Calculated properties

Formula  Space group  Case  Functional  Remark  Result
zinc-blende ZnS  -  uniaxial [111] strain of +2%, laterally clamped  DFT-PBEsol  -  energy relative to the unstrained cell 3.069 meV/atom; uniaxial stress, positive in tension 2.792 GPa
MgRh6P4  P-6m2  +2% biaxial strain in the (0001) plane  DFT (r2SCAN)  doubtful  energy relative to the unstrained cell 9.550 meV/atom
magnesia  Fm3̄m  +1% equibiaxial strain in (001)  rigid-ion Morse (force field)  -  energy relative to the unstrained cell 1.848 meV/atom; mean in-plane stress, positive in tension 3.028 GPa
ScAlIn2N4  P2/m  +2% biaxial strain in the (001) plane  PET-OMAD-S (machine-learned potential)  -  energy relative to the unstrained cell 11.18 meV/atom; mean in-plane stress, positive in tension 7.791 GPa
GaAlN2  P3m1  +1% biaxial strain in the (0001) plane  DFT-PBEsol  -  energy relative to the unstrained cell 2.947 meV/atom; mean in-plane stress, positive in tension 4.252 GPa
HfSSe  P3m1  -1.5% biaxial strain in the (0001) plane  DFT (LDA)  -  energy relative to the unstrained cell 5.182 meV/atom; mean in-plane stress, positive in tension -2.577 GPa
SnSiO₄  Cmmm  +1.5% equibiaxial strain in (010)  DFT-PBEsol  -  energy relative to the unstrained cell 9.294 meV/atom; mean in-plane stress, positive in tension 10.05 GPa
MgZnPI  P3m1  -0.8% equibiaxial strain in (0001)  DFT-PBEsol  -  energy relative to the unstrained cell 1.214 meV/atom; mean in-plane stress, positive in tension -0.814 GPa
HfNbTi₂O₈  Cm  under biaxial strain of +1.6% in the (100) plane, other dimensions fixed  SevenNet-l3i5 (machine-learned potential)  -  energy relative to the unstrained cell 7.712 meV/atom; mean in-plane stress, positive in tension 5.535 GPa
magnesium antimonate  P4₂/mnm  -1.5% equibiaxial strain in (001)  DFT-PBE  -  energy relative to the unstrained cell 5.293 meV/atom; mean in-plane stress, positive in tension -4.651 GPa
In3GaPAs3  Pmm2  -3% biaxial strain in the (001) plane, other dimensions held  PET-OMAD-S (machine-learned potential)  -  energy relative to the unstrained cell 20.49 meV/atom; mean in-plane stress, positive in tension -4.467 GPa
Fe₅CoNi₄  C2/m  under +6.75% shear between [010] and [001]  EAM (force field)  -  energy relative to the unstrained cell 17.34 meV/atom; shear stress 7.227 GPa
CoAg  P3m1  -1.5% equibiaxial strain in (0001)  EAM (force field)  -  energy relative to the unstrained cell 5.378 meV/atom; mean in-plane stress, positive in tension -4.143 GPa
Ga₂AlAsSb₂  P3m1  +1% equibiaxial strain in (0001)  DFT (LDA)  -  energy relative to the unstrained cell 2.120 meV/atom; mean in-plane stress, positive in tension 1.276 GPa
yttrium tantalate  P2₁  -0.5% equibiaxial strain in (010)  DFT-PBE  -  energy relative to the unstrained cell 0.563 meV/atom; mean in-plane stress, positive in tension -1.250 GPa
monoclinic lithium metazirconate  -  +0.5% equibiaxial strain in (001)  MACE-MPA-0 (machine-learned potential)  -  energy relative to the unstrained cell 0.353 meV/atom; mean in-plane stress, positive in tension 1.078 GPa